Computed values

According to HSE06 hybrid DFT, huntite-type YFe3(BO3)4 in R32, rhombohedral has a maximum absolute local magnetic moment on Fe (atomic-sphere integration) of 4.08 Bohr magnetons.
According to HSE06 hybrid DFT, monoclinic CaLa2FeO6 in C2/m, monoclinic has a maximum absolute local magnetic moment on Fe (atomic-sphere integration) of 3.30 Bohr magnetons and a maximum absolute local magnetic moment on O (atomic-sphere integration) of 0.12 Bohr magnetons.
At the HSE06 hybrid DFT level, rhombohedral Cs2HoNp3O12 in R-3m, rhombohedral (remark: 4f moments left out) shows a maximum absolute local magnetic moment on Np (atomic-sphere integration) of 0.64 Bohr magnetons.
According to HSE06 hybrid DFT, CsBaFe2Br8 in P1 has a maximum absolute local magnetic moment on Fe (atomic-sphere integration) of 3.92 Bohr magnetons and a maximum absolute local magnetic moment on Br (atomic-sphere integration) of 0.16 Bohr magnetons.